Simulation summary

Sr(0001) [P63/mmc]/AlGaN2(100) [Pmc21] [wurtzite (11-20)] interface by r2SCAN+rVV10 with HSE06 band edges (remark: this method failed a lab check: a barrier's change between two metals on one substrate) -> electron Schottky barrier 1.98 eV, hole Schottky barrier 2.40 eV
I4/mmm Ba4Sb2O(001) on Fm-3m Cs2ZrCl6(100) by r2SCAN+rVV10 with HSE06 band edges -> Ev(Ba4Sb2O) - Ev(Cs2ZrCl6) 3.73 eV, Ec(Ba4Sb2O) - Ec(Cs2ZrCl6) -0.236 eV
film of Hf3Si2(100) [P4/mbm] on Cu(100) [Fm-3m] by r2SCAN+rVV10 -> ideal work of separation 3.44 J/m^2, minimum atom–atom distance between film and substrate 2.38 Å, ΔΦ (Hf3Si2 relative to Cu) -1.18 eV
MoxW1−xS2 (x = 0.5)/MgAl2S4 heterobilayer by HSE06 with r2SCAN's spin-orbit shift -> theoretical band gap Eg of MgAl2S4 3.02 eV, theoretical band gap Eg of Mo0.5W0.5S2 2.05 eV
film of GaGeTe(0001) [R-3m] on Ge(111) [Fd-3m] by r2SCAN+rVV10 -> ideal work of separation 0.713 J/m^2, minimum atom–atom distance between film and substrate 3.43 Å, interface dipole -0.405 eV
Ta2O5(100) covered by Pt3Sn(111) by r2SCAN+rVV10 -> equilibrium interfacial distance d0 2.15 Å
Cmc21 Bi2GeO5(110) on Cmc21 HfGeTe4(010) by r2SCAN+rVV10 with HSE06 band edges -> Ev(Bi2GeO5) - Ev(HfGeTe4) -2.07 eV, Ec(Bi2GeO5) - Ec(HfGeTe4) 0.814 eV
Y3Co (No. 62), partner: MgO(001), face: (1 0 1) by r2SCAN meta-GGA -> work of adhesion to MgO(001) (r2SCAN) 0.63 J/m^2, wetting ratio on MgO(001) (r2SCAN) 0.28, interface energy with MgO(001) (r2SCAN) 1.60 J/m^2
Pd2Si(11-21) [P-62m]/GaPO4(10-10) [P3121] interface by r2SCAN+rVV10 with HSE06 band edges (remark: this method failed a lab check: a barrier's change between two metals on one substrate) -> electron Schottky barrier 0.802 eV, hole Schottky barrier 5.91 eV
Pnnm Zr2Se(110) on F-43m BeTe(110) by r2SCAN+rVV10 (remark: this method failed a lab check: work of separation) -> ideal work of separation 1.41 J/m^2
film of Ta(100) [Im-3m] on InGaN2(010) [Pmc21] [wurtzite (10-10)] by r2SCAN+rVV10 (remark: this method failed a lab check: work of separation) -> ideal work of separation 3.51 J/m^2
AlxGa1−xN (x = 0.1875)/InxAl1−xN (x = 0.125) heterojunction on GaN(0001) by HSE06+SOC (remark: this method failed a lab check: barrier for holes) -> Ev(Al0.1875Ga0.8125N) - Ev(In0.125Al0.875N) 0.329 eV
KLaO2(0001) [R-3m] on MoTe2(0001) [P63/mmc] by r2SCAN+rVV10 with HSE06 band edges -> Ev(KLaO2) - Ev(MoTe2) 0.227 eV, Ec(KLaO2) - Ec(MoTe2) 4.15 eV
Sc4O4Se3 (Amm2) by DD-RSH-CAM with spin-orbit coupling -> theoretical VBM–CBM gap 1.34 eV
film of CoSn2(101) [I4/mcm] on BiVO4(010) [C2/c] by r2SCAN+rVV10 -> minimum atom–atom distance between film and substrate 1.94 Å, interface dipole -0.620 eV
film of Au(111) [Fm-3m] on Rb2S(110) [Fm-3m], fit 2 by r2SCAN+rVV10 (remark: this method failed a lab check: work of separation) -> ideal work of separation 0.777 J/m^2